DFT results

an O vacancy with added S near the interface of amorphous Al2O3 on amorphous InGaZnO4, 2.0 Å into the amorphous Al2O3 from interface 1 / TASK (remark: one site in one model; shallow levels aren't counted) / equilibrium trap charge state with EF at Ev of a-InGaZnO4 2 e / stable charge state at the CBM of amorphous InGaZnO4 0.00 e
an O vacancy near the interface of amorphous SiO2 on amorphous InGaZnO4 (model 2), 1.7 Å into the amorphous SiO2 from interface 1 / TASK (remark: one site in one model; shallow levels aren't counted; includes a wider rearrangement of the stack) / equilibrium trap charge state with EF at Ev of a-InGaZnO4 2 e / stable charge state at the CBM of amorphous InGaZnO4 0.00 e